Calculated properties

With DFT-PBEsol, we obtain for Y4ScAs5 (yttrium scandium arsenide) (I4/m, No. 87) a min. optical phonon freq. at Γ (imag. as negative) of 100.2 1/cm.